an O dangling bond (backed by one Si) near the interface of SiO2 on Si(001) (model 3) (5.3 Å into the amorphous SiO2 from interface 1, total charge 0, reaction: O-H → bare O + H on a nearby anion) was studied in HSE06 (remark: one path at one site in one model; not checked against measurements), where its forward activation energy equals 2.91 eV, its E_a,rev equals 0.44 eV and its ΔE_rxn equals 2.47 eV. SiHI2(ads) on C54-TiSi2(111) (Si-term., 5.9 I/nm² preadsorbed) (supercell area of 1.36 nm²) was studied in optB88-vdW//rev-vdW-DF2 (remark: the same calculation in rev-vdW-DF2 missed its lab check on clean surfaces; the surface itself rearranges; the layer rearranges into a higher form than its reference, and a lower one may exist; the layer has a lower arrangement that the search missed), where its ΔE_form with HI, SiH4 and H2 gases as the energy reference equals -1.74 eV and its adsorption energy relative to that on the clean surface (positive = destabilized) equals 0.75 eV. Within DD-RSH-CAM, Pd on Mo's site in 2H-MoSe2 in P63/mmc is found to have a ZPL position for electron capture by a center of charge 0 of 0.72 eV, an E_rel (e⁻ capture at q = 0) of 0.04 eV, a vertical emission energy for radiative electron capture by the 0 state of 0.68 eV and an emission bandwidth at room temperature for electron capture by a center of charge 0 of 0.11 eV. An O atom (in C2H4O2; bonded to H and C) of reacted acetic acid (inserted into a surface Si-Si bond) on bare Si(111), with adatoms and rest atoms (2×2) (coverage 0.65 per nm²) was studied in r2SCAN on r2SCAN+rVV10 geometries (remark: the real surface's full reconstruction is left out; other products may be lower), where its net Bader charge of the oxygen atom in the ground state equals -1.19 e, its Bader charge on O in the core-hole state, including the charge of the hole equals -0.76 e and its core-hole-induced increase in the adsorbate's Bader electron count (overestimates CT) equals 0.40.